| compound | system | method | Ce–Br Wiberg bond index | lowest Ce–OH2 Wiberg bond index | largest Wiberg index between cerium and any aqua ligand |
|---|---|---|---|---|---|
| [CeBr(H2O)8]²⁺ complex in water | tricapped trigonal prismatic, doublet | ωB97M-V/SMD//B3LYP-D4 with no outer waters | 0.46 | 0.28 | 0.31 |